Calculated properties

## InGaZnO4 with an amorphous structure, Ga atom (bonded to 4 O; 3.91 Å from the defect) at interstitial H (charge -1; as a hydroxyl; nearest metals Ga at 2.4 Å, Ga at 2.4 Å, Zn at 2.6 Å, Zn at 3.1 Å and Zn at 3.1 Å)
r²SCAN results
remark: such values missed their lab check; a learned potential made the glass; metals trap two of the electrons, and in HSE06 such forms are almost never as stable as charge +1; includes a lasting rearrangement of the glass
quadrupole coupling C_Q of ⁷¹Ga: -15.0 MHz
field-gradient asymmetry η: 0.58